rhombohedral Be₁₇Mn₂ (space group R3̄m, No. 166) | r2SCAN | magnetization M: 0.28 Bohr magnetons per atom
hexagonal IrSbZn₂ (space group P6₃/mmc, No. 194) | r2SCAN+rVV10 | magnetization M: 0.00 Bohr magnetons per atom
monoclinic Cd₃Fe₂Li₅Mn₂Rb₇S₁₄ (space group Cm, No. 8) | r2SCAN+rVV10 | magnetization M: 0.00 Bohr magnetons per atom
orthorhombic MnScSi (space group Pnma, No. 62) | r2SCAN | magnetization M: 0.00 Bohr magnetons per atom
HfTa2O7 (space group Pna21) | r2SCAN+rVV10 | mean atomic volume: 11.2 A^3/atom
monoclinic BaRh₂S₆Si (space group P2₁/c, No. 14) | r2SCAN | crystal density: 4.21 g/cc | energy relative to the most stable decomposition products: 61 meV/atom | atomization energy per atom: 4.57 eV atom⁻¹
orthorhombic O₄TiV (space group Cmmm, No. 65) | r2SCAN+U (remark: without LO-TO splitting) | maximum zone-center phonon frequency (no LO-TO splitting): 815 cm-1
orthorhombic CaO₅V₂ (space group Pmmn, No. 59) | r2SCAN+U (remark: with a gain too small to trust) | spin rotation per unit length along the spiral propagation direction: 256 ° per nm | modulation period of the spiral spin structure: 14 Å
orthorhombic Lu₂O₄Sn (space group P2₁2₁2₁, No. 19) | r2SCAN+rVV10 | heat of formation: -3.08 eV atom⁻¹
BaMnF6 (space group R-3m) | r2SCAN+U | bulk modulus: 60 GPa
triclinic Ba₂La₄Nb₂O₁₃ (space group P1̄, No. 2) | r2SCAN | mean atomic volume: 15.5 A^3/atom
rhombohedral Mn₈SiV₇ (space group R3̄m, No. 166) | r2SCAN | heat of formation: -0.28 eV atom⁻¹
rhombohedral NiTeO₃ (nickel(II) tellurite) (space group R3̄, No. 148) | r2SCAN+rVV10 | crystal density: 5.50 g/cc | energy relative to the most stable decomposition products: 28 meV/atom | atomization energy per atom: 4.35 eV atom⁻¹
orthorhombic AlNbTi₄ (space group Pmma, No. 51) | r2SCAN | bulk modulus: 128 GPa
Sc2Pd5Bi3 (space group C2/c) | r2SCAN+rVV10 | mean atomic volume: 19.6 A^3/atom
orthorhombic NbPt₃Si (space group Cmcm, No. 63) | r2SCAN | crystal density: 14.97 g/cc | energy relative to the most stable decomposition products: 186 meV/atom | atomization energy per atom: 6.23 eV atom⁻¹ | DOS at EF: 0.44 per eV per atom
CoGa2O5 (space group R-3m) | r2SCAN+U | calculated energy band gap: 1.24 eV
trigonal As₂Be₂Mn₂Te₁₀Zn₉ (space group P3m1, No. 156) | r2SCAN+rVV10 | maximum local magnetic moment: 4.08 μB | saturation magnetization: 0.00 T | FM stabilisation energy against the most favourable competing order: -282 meV per magnetic atom
tetragonal Al₈Fe₄Nb (space group I4/mmm, No. 139) | r2SCAN | crystal density: 4.93 g/cc | energy relative to the most stable decomposition products: 23 meV/atom | atomization energy per atom: 4.44 eV atom⁻¹ | DOS at EF: 0.44 per eV per atom
orthorhombic AlNSn (space group Pmn2₁, No. 31) | r2SCAN+rVV10 | mean atomic volume: 15.7 A^3/atom
AgZn3O4 (space group P42/mnm), double counting: following, bands: r2scan, kelvin: 600 | r2SCAN+DMFT at 600 K, paramagnetic | Eg (DMFT, paramagnetic): 0.0 eV | DMFT mass enhancement: 1.16 | DMFT-calculated electronic heat capacity coefficient per f.u.: 5.8 mJ/(mol K²) | largest PM-state long-lived site magnetic moment along one axis calculated with DMFT: 0.12 μB | maximum instantaneous local moment along a single axis (DMFT): 0.54 μB
monoclinic O₆SnY₂Zr (space group C2, No. 5) | r2SCAN | elastic shear modulus: 72 GPa | Young modulus: 184 GPa
rhombohedral Al₃Mn₅V₈ (space group R3m, No. 160) | r2SCAN | heat of formation: -0.23 eV atom⁻¹
orthorhombic AlCo₅Si₂ (space group Immm, No. 71), double counting: fixed, bands: pbesol, kelvin: 600 | PBEsol+DMFT at 600 K with a fixed double counting, paramagnetic | Eg (DMFT, paramagnetic): 0.0 eV | DMFT mass enhancement: 2.10 | DMFT-calculated electronic heat capacity coefficient per f.u.: 56.1 mJ/(mol K²) | largest PM-state long-lived site magnetic moment along one axis calculated with DMFT: 0.71 μB | maximum instantaneous local moment along a single axis (DMFT): 1.54 μB